Computed values

When silica covered by NbW is calculated with r2SCAN meta-GGA (remark: a learned potential made the glass), the WF_eff is 3.802 eV and the metal work function after separation from the dielectric is 3.716 eV.
We ran r2SCAN meta-GGA on hafnium oxide covered by crystalline NbTc, interfacial oxygen 7 nm⁻² (remark: a learned potential made the glass; this method failed its lab check) and found that its WF_eff is 4.308 eV.
When hafnium oxide covered by GaRu is calculated with r2SCAN meta-GGA (remark: a learned potential made the glass; this method failed a lab check: effective work function on HfO₂), the WF_eff is 3.965 eV.
When alumina covered by NbTl is calculated with r2SCAN meta-GGA (remark: a learned potential made the glass; this method failed a lab check: effective work function on HfO₂), the WF_eff is 4.290 eV.
When crystalline W3ZrC4 on amorphous HfO2 with 4.5 O/nm² between them is calculated with r2SCAN meta-GGA (remark: a learned potential made the glass; this method failed its lab check), the WF_eff is 4.012 eV.
When zirconia covered by crystalline Ta3Mo, interfacial oxygen 2 nm⁻² is calculated with r2SCAN meta-GGA (remark: a learned potential made the glass; this method failed its lab check), the WF_eff is 3.607 eV.
When hafnium silicate covered by crystalline HfMoC2, interfacial oxygen 4.5 nm⁻² is calculated with r2SCAN meta-GGA (remark: a learned potential made the glass; this method failed its lab check), the WF_eff is 4.237 eV.
We ran r2SCAN meta-GGA on hafnium silicate covered by PtTa (remark: a learned potential made the glass; this method failed a lab check: effective work function on HfO₂) and found that its WF_eff is 4.504 eV.
When alumina covered by largely disordered Pb3Mg, interfacial oxygen 2 nm⁻² is calculated with r2SCAN meta-GGA (remark: a learned potential made the glass; this method failed its lab check), the WF_eff is 4.150 eV.
When zirconia covered by crystalline niobium carbide, interfacial oxygen 2 nm⁻² is calculated with r2SCAN meta-GGA (remark: a learned potential made the glass; this method failed its lab check), the WF_eff is 4.720 eV.
When alumina covered by largely disordered AuZr, interfacial oxygen 7 nm⁻² is calculated with r2SCAN meta-GGA (remark: a learned potential made the glass; this method failed its lab check), the WF_eff is 4.131 eV.
We ran r2SCAN meta-GGA on PbSi3 on amorphous Al2O3 (remark: a learned potential made the glass; this method failed a lab check: effective work function on HfO₂) and found that its WF_eff is 4.281 eV.
We ran r2SCAN meta-GGA on hafnium oxide covered by crystalline TaZrN2, interfacial oxygen 4.5 nm⁻² (remark: a learned potential made the glass; this method failed its lab check) and found that its WF_eff is 4.264 eV.
When crystalline Ti3HfC4 on amorphous HfSiO4 with 7 O/nm² between them is calculated with r2SCAN meta-GGA (remark: a learned potential made the glass; this method failed its lab check), the WF_eff is 3.948 eV.
We ran r2SCAN meta-GGA on hafnium oxide covered by CoZr (remark: a learned potential made the glass; this method failed a lab check: effective work function on HfO₂) and found that its WF_eff is 3.449 eV.
We ran r2SCAN meta-GGA on Co on amorphous HfSiO4 (remark: a learned potential made the glass; this method failed a lab check: effective work function on HfO₂) and found that its WF_eff is 4.469 eV.
We ran r2SCAN meta-GGA on alumina covered by Ru3In (remark: a learned potential made the glass; this method failed a lab check: effective work function on HfO₂) and found that its WF_eff is 4.209 eV.
When hafnium oxide covered by crystalline Pt3W, interfacial oxygen 4.5 nm⁻² is calculated with r2SCAN meta-GGA (remark: a learned potential made the glass; this method failed its lab check), the WF_eff is 5.374 eV.
When crystalline VWN2 on amorphous Al2O3 is calculated with r2SCAN meta-GGA (remark: a learned potential made the glass; this method failed its lab check), the WF_eff is 3.748 eV.
We ran r2SCAN meta-GGA on zirconia covered by crystalline Ni3Pt, interfacial oxygen 4.5 nm⁻² (remark: a learned potential made the glass; this method failed its lab check) and found that its WF_eff is 5.512 eV.
We ran r2SCAN meta-GGA on silica covered by BaCa (remark: a learned potential made the glass) and found that its WF_eff is 2.831 eV and its metal work function after separation from the dielectric is 2.432 eV.
When zirconia covered by Ba3Cd is calculated with r2SCAN meta-GGA (remark: a learned potential made the glass; this method failed a lab check: effective work function on HfO₂), the WF_eff is 3.533 eV.
When alumina covered by Cd3Ga is calculated with r2SCAN meta-GGA (remark: a learned potential made the glass; this method failed a lab check: effective work function on HfO₂), the WF_eff is 3.845 eV.
We ran r2SCAN meta-GGA on zirconia covered by crystalline Hf3AlN4, interfacial oxygen 2 nm⁻² (remark: a learned potential made the glass; this method failed its lab check) and found that its WF_eff is 3.497 eV.